Simulation summary

## an O vacancy with added 2 H near the interface of amorphous Al2O3 on amorphous InGa3Zn2O8, 5.2 Å into the amorphous Al2O3 from interface 1
hybrid DFT (HSE06) results
remark: one site in one model; a lower structure may be missing; the passivant doesn't stay bonded at the defect; not checked against measurements
BE (positive if bound) vs. 2 separate interstitial H 4.1 Å into a-Al2O3, EF set at the a-InGa3Zn2O8 VBM: 0.04 eV
energy gained by binding 2 separate interstitial H atoms from 4.1 Å into a-Al2O3 (positive if bound), EF at the middle of the a-InGa3Zn2O8 band gap: 0.04 eV